amorphous SiO2 with 4.1 OH per nm², C atom (in C8H20HfO4; bonded to 2 H, O and C; C-O 1.41 Å, C-C 1.52 Å; one of 3 alike) of reacted Hf(OEt)4 (split into C6H15HfO3 (on O) and C2H5O (on Si)), coverage 0.34 per nm² by r2SCAN ΔSCF on r2SCAN+rVV10 geometries (remark: not checked against measurements; one small patch, and a learned potential made the glass; the surface is metastable, as it has a lower form; other products may be lower) -> core-level C 1s binding-energy shift (relative to C bonded to 2 H, O and C in gaseous Hf(OEt)4) -0.44 eV, initial-state part of the C 1s shift (relative to C bonded to 2 H, O and C in gaseous Hf(OEt)4) 0.12 eV, final-state (screening) part of the C 1s shift (relative to C bonded to 2 H, O and C in gaseous Hf(OEt)4) -0.56 eV